1. ruthenium at the Σ5 (310)[001] symmetric tilt grain boundary in bcc molybdenum, Mo substitutional site, 2.1 Å off the boundary plane, 1 solute/0.78 nm²: r2SCAN (remark: this method missed its lab check) segregation energy relative to a substitutional site in bulk Mo (negative = favorable segregation) -0.45 eV